First-principles data

Crystal; Space group; Case; Functional; γ_surf [J/m2]
PbTe2(001) surface; Pnnm, orthorhombic; d_slab = 11.8 Å; r2SCAN meta-GGA; 0.24